With rev-vdW-DF2, we obtain for MoCl2 adsorbed on Si-terminated Mo3Si(110) precovered with 17.7 Si per nm² (1.35 nm² cell) (remark: the surface itself rearranges; an adsorbed state may be short-lived; the search may have missed a lower arrangement of the layer) a shortest Mo–Si bond length between adsorbate and surface of 2.42 Å, a nearest-neighbour distance from adsorbate Mo to surface Mo of 3.33 Å, a shortest Cl–Si bond length between adsorbate and surface of 2.23 Å and a longest intra-adsorbate Mo-Cl bond length of 2.69 Å.